N on O's site next to N on O's site in HfO2 (Pca21) (charge -1, spin 1/2, on the O site with 3 Hf at a mean 2.10 Å and the O site with 4 Hf at a mean 2.18 Å, about C1 symmetry, nucleus: Hf with 2 N at 2.10 to 2.15 Å and 5 O at 2.12 to 2.21 Å, 2.1 Å from the atom with the most spin) was studied in DD-PBE0 on HSE06 geometries (remark: this charge is never the stable one; the electron may be partly the host's own; the isotropic part lacks core polarization), where its isotropic hyperfine coupling constant of ¹⁷⁷Hf equals -29.0 MHz and its axial part (A∥ − A_iso)/2 of the ¹⁷⁷Hf hyperfine tensor equals -0.36 MHz.